Calculated properties

With HSE06-D3(BJ)//r2SCAN+rVV10 with a ωB97M-V cluster correction, we obtain for the reaction O-BBr2* + H2O → O-BBr(OH)* + HBr (co-reactant's ligand exchange; following O-H* + BBr3 → O-BBr2* + HBr; the grafted B is bonded to one O of the surface) on α-cristobalite SiO$_{2}$(101) slab with 4.9 single Si–OH groups per square nanometer of surface (1.63 nm² supercell) (remark: not checked against measurements) a reactant adsorption energy (negative if bound) of -1.13 eV, a net energy change from isolated reactants to isolated products of -0.59 eV, an energy of the adsorbed products relative to the separated reactants, prior to desorption of -0.93 eV and an energy of desorption of the volatile reaction product of 0.35 eV.

Calculations on a free-standing (101) film of 8 cation layers cut from polar orthorhombic (Pca21) HfO2 (polar axis c, with 3 × (O added as a peroxide) on each face per 36 Å² cell) with r2SCAN+rVV10 (remark: not checked against measurements) yield a bulk-referenced out-of-plane strain between cation planes 1 and 2 (labeled from the face with positive bound polarization charge) of -7.5 %, a bulk-referenced out-of-plane strain between cation planes 2 and 3 (labeled from the face with positive bound polarization charge) of 13.0 %, a bulk-referenced out-of-plane strain between cation planes 3 and 4 (labeled from the face with positive bound polarization charge) of 4.8 %, a bulk-referenced out-of-plane strain between cation planes 4 and 5 (labeled from the face with positive bound polarization charge) of -0.4 %, a bulk-referenced out-of-plane strain between cation planes 5 and 6 (labeled from the face with positive bound polarization charge) of 5.9 % and a bulk-referenced out-of-plane strain between cation planes 6 and 7 (labeled from the face with positive bound polarization charge) of 1.7 %.

With r2SCAN+rVV10, we obtain for a gain peak (mostly the symmetric stretch of H bonded to Mo and Si) in the infrared difference spectrum (after less before, reacting groups only, field normal to the surface, 20 cm-1 line width) of the step Si2H6 → SiH3* + SiH3* on clean (110) surface of molybdenum (cell area 1.1 nm²) (remark: such values missed their lab check in r2SCAN+rVV10; the product may have lower forms) a harmonic normal-mode frequency of 1512 cm-1.

With PBEsol on r2SCAN geometries, we obtain for Fe migration by the vacancy mechanism in IrSi (space group Pnma) (on Ir's site, paired with a vacancy of Ir, axes b < a < c) (remark: not checked against measurements; an upper bound; activation energies built on it missed their lab check) a diffusion barrier along [010] of 2.86 eV, an upper estimate of the hopping barrier for two-dimensional migration within the (100) plane of 3.01 eV, an upper bound on the 3D migration barrier of 3.29 eV and a highest transition-state energy among the impurity hops, referenced to the ground-state impurity–vacancy complex of 2.67 eV.

Calculations on rutile GeO$_{2}$ (P42/mnm) containing 1.5×10²¹ cm⁻³ substitutional Hf on Ge sites (4.17% site fraction) (periodic dopants in the neutral charge state, lattice vectors of the r2SCAN-relaxed undoped host, spin-orbit effects omitted) with HSE06 on r2SCAN geometries (remark: not checked against measurements) yield an average energy of the next-to-lowest Hf d-derived level within the conduction band, referenced to the valence-band maximum of 6.86 eV, a bottom of the second-lowest hafnium d level in the conduction band above the valence band edge of 6.57 eV, an E$_{top}$(second-lowest Hf d level, in CB) − E$_{VBM}$ of 7.08 eV, a filling of the second-lowest Hf d level in the conduction band of 0.0 % and an on-site Hf contribution to the second-lowest Hf d state in the conduction band of 39 %.

With r2SCAN meta-GGA, we obtain for B at the Be position paired with a Be vacancy (B$_\text{Be}$–V$_\text{Be}$) in wurtzite beryllium oxide (charge state -1) a Bader effective charge of an individual Be atom at a distance of 3.3 Å from the defect center of 1.72 e, a 2-atom average of the Be net atomic charge (Bader) at 3.5 Å from the defect center of 1.72 e and a 2-atom average of the Be net atomic charge (Bader) at 3.8 Å from the defect center of 1.72 e.

Calculations on a Zn atom (bonded to 4 O; 3.92 Å from the defect) at an O vacancy (charge +2; the missing O was bonded to 1 In, 1 Ga and 2 Zn; nearest metals Zn at 2.2 Å, Zn at 2.4 Å, Ga at 2.5 Å, In at 2.6 Å and Ga at 3.5 Å) in non-crystalline InGaZnO$_{4}$ with r2SCAN meta-GGA (remark: such values missed their lab check; a learned potential made the glass) yield a QCC C_Q for Zn-67 of -19.0 MHz and an asymmetry η$_{Q}$ of the quadrupole coupling tensor of 0.70.

With PBEsol on HSE06 geometries, we obtain for B at the Mg position paired with Ti at the Mg position (B$_\text{Mg}$–Ti$_\text{Mg}$) in magnesium oxide (space group Fm$\bar{3}$m) (charge -1, spin 1, about Cs symmetry, nucleus: Ti with 6 O at 2.08 to 2.28 Å and 1 B at 2.17 Å, part of the defect and with the most spin) (remark: transition-metal guests' couplings missed their lab check; much of the isotropic part may be the PAW potential's error; the orbital term is left out, and may be large) an A$_{iso}$(⁴⁷Ti) of 21.6 MHz.

With r2SCAN+rVV10, we obtain for MeCpPtMe3 adsorbed on clean Rh(111) (undissociated, 1.01 molecules/nm²) (remark: partly dissociated, with a bond stretched by over 18%) a surface preparation energy (distortion to the adsorption geometry) of 0.32 eV.

With transition-state theory on ωB97M-V//r2SCAN+rVV10, we obtain for the ligand transfer F* + NbCl5 → Cl* + NbFCl4, which hands Cl to a top Al atom (originally bonded to 2 O and 2 F) on amorphous Al2O3 with 7.2 F per nm² (1.11 nm² cell) (remark: r2SCAN+rVV10 missed its lab check on barriers; a higher saddle may lie on the way; one patch of a glass that a learned potential made; the products lie above the transition state; the surface is metastable, as it has a lower form) a log10 of the unimolecular rate constant in s⁻¹ at 150 °C, adsorbed state to transition state of 4.9, a log10 of the unimolecular rate constant in s⁻¹ at 250 °C, adsorbed state to transition state of 6.4 and a log10 of the unimolecular rate constant in s⁻¹ at 350 °C, adsorbed state to transition state of 7.4.

Calculations on a bilayer of GaSe-type Ga2SSe (S-Ga-Ga-Se from the bottom) on ZrS2 in AbC AbbA stacking (stacking order: bottom → top, anions: uppercase, in-plane lattices: strained to match) with r2SCAN+rVV10 (remark: not checked against measurements) yield an interlayer separation measured between the facing planes of atoms of 3.047 Å, an electrostatic potential step Δφ across the slab (vacuum above minus below) of 252.4 mV, a frequency of the shearing vibration between rigid layers of 18.4 cm-1, an interlayer breathing mode of rigid layers of 33.3 cm-1 and a 2D electron density lost by the bottom layer to the top layer of -0.90 ×10¹² cm⁻².

With ωB97M-V/SMD//B3LYP-D4, we obtain for the reaction in water in which H$_{2}$O$_{2}$, acting with HCl, oxidizes the Ge–Si bond of GeH$_{3}$-SiH$_{3}$ (a molecular model of SiGe) (extra explicit H2O: 3, etchant: 1 M and preassociated, oxidation: single-step) (remark: this method missed its lab check; ωB97M-V's barriers for Ge and SiGe are far above those from measured etch rates) an effective activation Gibbs energy at 25 °C (maximum rise above the lowest preceding minimum, reactants included) of 136.9 kJ mol⁻¹ and a log₁₀(k$_{TST}$/s⁻¹) per bond (25 °C, [preassociated etchant] = 1 M) of -11.2.